With HSE06, we obtain for a neutral N interstitial in NiSbAs (Pmn21) (24-atom cell) a DOS within ~0.4 eV of E_F of 0.310 states/eV per atom.

Calculations on In2AuYb (Cmcm, orthorhombic) with AM05 yield a DOS within ~0.4 eV of E_F of 0.330 states/eV per atom.

With rev-vdW-DF2, we obtain for neutral Va_Se in Sn2NbS4Se2 (C2/m, monoclinic) (simulation box of 27 atoms) a DOS within ~0.4 eV of E_F of 0.319 states/eV per atom.

Calculations on Zn2Ni6C (P4/mmm, tetragonal) with r2SCAN (remark: doubtful: the average over energy may be far from the value at the Fermi level itself, and can even change the other way) yield a DOS within ~0.4 eV of E_F of 0.576 states/eV per atom.

With LDA, we obtain for Ir3CoTi2 (R-3m, rhombohedral) a DOS within ~0.4 eV of E_F of 1.338 states/eV per atom.

Calculations on a neutral Mo-on-Ga antisite in MoMnGaC (P63mc) (32-atom cell) with PBEsol yield a DOS within ~0.4 eV of E_F of 0.615 states/eV per atom, a spin polarisation in the vicinity of the Fermi level of -16.51 %, a M_tot per cell of 12.7 Bohr magnetons and a largest local spin magnetic moment μ_spin of 1.735 Bohr magnetons.

Calculations on Sc3Ru2Ir (P4/mmm) with optB88-vdW yield a DOS within ~0.4 eV of E_F of 0.668 states/eV per atom.

Calculations on InGa3AsBi3 (Pmm2, orthorhombic) with r2SCAN yield a DOS within ~0.4 eV of E_F of 0.107 states/eV per atom.

Calculations on neutral Va_Ag (site 1 of 2) in Ag3Ni2PtO6 (C2/m, monoclinic) (simulation box of 36 atoms) with r2SCAN yield a DOS within ~0.4 eV of E_F of 0.204 states/eV per atom, a spin polarisation in the vicinity of the Fermi level of 85.56 %, a M_tot per cell of 8 Bohr magnetons and a largest local spin magnetic moment μ_spin of 1.593 Bohr magnetons.

Calculations on neutral Va_Ru (14-fold site) in Ga4PtRu3 (R-3m, rhombohedral) (simulation box of 32 atoms) with r2SCAN yield a DOS within ~0.4 eV of E_F of 0.362 states/eV per atom.

Calculations on a neutral Cu interstitial in AuCu6Sn5 (P-6m2) (36-atom cell) with r2SCAN+SOC yield a DOS within ~0.4 eV of E_F of 0.342 states/eV per atom.

With MS2, we obtain for TiBr2I (Ama2) a DOS within ~0.4 eV of E_F of 0.809 states/eV per atom and a largest local spin magnetic moment μ_spin of 0.167 Bohr magnetons.

Calculations on neutral Va_Cu (next to 10 Zn) in Zn9Cu3Mg (P-1, triclinic) (simulation box of 26 atoms) with r2SCAN yield a DOS within ~0.4 eV of E_F of 0.248 states/eV per atom.

Calculations on Mn_Co in CoY2MgC (P4/mmm, tetragonal) (1 in every 6 substituted) with r2SCAN+SOC yield a DOS within ~0.4 eV of E_F of 0.507 states/eV per atom.

Calculations on neutral Va_In (5-fold site) in In6SrBa4 (P-6m2, hexagonal) (simulation box of 33 atoms) with HSE06 yield a DOS within ~0.4 eV of E_F of 0.506 states/eV per atom.

With r2SCAN, we obtain for Co_Ru (next to 1 In, 7 Nb and 6 Ru) in InRu4Nb3 (R-3m, rhombohedral) (1 in every 16 substituted) a DOS within ~0.4 eV of E_F of 0.703 states/eV per atom.

Calculations on GaAgSc2 (Fm-3m, cubic) with r2SCAN+rVV10 yield a DOS within ~0.4 eV of E_F of 0.694 states/eV per atom.

Calculations on Pt_Au (site 3 of 3) in Au4AgBa2Sb3 (C222, orthorhombic) (1 in every 12 substituted) with r2SCAN yield a DOS within ~0.4 eV of E_F of 0.293 states/eV per atom.

With vdW-DF, we obtain for MoBaF6 (R-3, rhombohedral) a DOS within ~0.4 eV of E_F of 0.521 states/eV per atom, a spin polarisation in the vicinity of the Fermi level of 100 % and a largest local spin magnetic moment μ_spin of 1.636 Bohr magnetons.

With HSE12s, we obtain for neutral Au_i in Ga3AuPd4Sr2 (P-4m2, tetragonal) (simulation box of 30 atoms) (remark: doubtful: a label or description may not fit the structure that was computed) a DOS within ~0.4 eV of E_F of 0.358 states/eV per atom.

With r2SCAN, we obtain for Zn substituting for Al in Ti8Al2CN5 (P-3m1) (25% Zn) a DOS within ~0.4 eV of E_F of 0.367 states/eV per atom.

Calculations on Cu substituting for Zn (site 2 of 2) in Pd12Zn3Bi (P4/mmm) (1 in 6) with AM05 yield a DOS within ~0.4 eV of E_F of 0.786 states/eV per atom.

With PBEsol, we obtain for neutral Va_Ni (site 1 of 5) in Ni14MoGe (P4/mmm, tetragonal) (simulation box of 32 atoms) a DOS within ~0.4 eV of E_F of 1.300 states/eV per atom, a spin polarisation in the vicinity of the Fermi level of -29.73 %, a M_tot per cell of 7.359 Bohr magnetons and a largest local spin magnetic moment μ_spin of 0.683 Bohr magnetons.

Calculations on La_Sc (site 1 of 2) in SnInSc4C2 (P-6m2, hexagonal) (1 in every 16 substituted) with r2SCAN yield a DOS within ~0.4 eV of E_F of 0.392 states/eV per atom.